Simulation summary

RbAuTe (space group P63/mmc) by r2SCAN+rVV10 => exothermicity of the O<sub>2</sub> uptake reaction 3.79 eV per molecule, first-step O<sub>2</sub> uptake by mass 3.9 %
CsCuTe4 (space group P21/c) by r2SCAN+rVV10 => exothermicity of the O<sub>2</sub> uptake reaction 3.61 eV per molecule, first-step O<sub>2</sub> uptake by mass 10.2 %
europium magnesium germanide (EuMgGe) (space group Pnma, no. 62) by r2SCAN meta-GGA => exothermicity of the O<sub>2</sub> uptake reaction 11.16 eV per molecule, first-step O<sub>2</sub> uptake by mass 6.4 %
TlSbP<sub>2</sub>Se<sub>6</sub> (space group P-31c, no. 163) by r2SCAN+rVV10 (remark: the crystal is unstable) => exothermicity of the O<sub>2</sub> uptake reaction 5.90 eV per molecule